## PtLiAgH2 (C2/c)
PBE results
remark: doubtful: the cell and its end members may not have kept one structure
enthalpy of mixing ΔH_mix from the Immm end members PtAg2H2 and PtLi2H2: 3.064 meV/atom